Simulation summary

| Formula | Symmetry | Case | Theory | Remark | Energy to exchange two nearby atoms [eV] |
|---|---|---|---|---|---|
| BiSb₃Te₆ | R3m | Bi/Sb site exchange, charge: 0 | r2SCAN+rVV10 | - | -0.03 |
| Ag₃VO₄ | C2/c | Ag/V site exchange, charge: 0 | r2SCAN | - | 3.08 |
| KUO3 | Pm-3m | K and U on each other's sites, charge: 0 | r2SCAN+U | - | 4.02 |
| Ba₂Ta₁₅O₃₂ | R3̄ | Ba/Ta site exchange, charge: 0 | r2SCAN | ends as another defect, in which an exchanged atom lies far from the site that it was given | 6.80 |